Calculated properties

[DD-RSH-CAM] N2SeS2O2 (No. 15): calculated bandgap energy = 3.42 eV
[r²SCAN] CdZn3S3Te (No. 156), uniaxial strain ε = +0.75% along [1-100]: calculated bandgap energy = 0.66 eV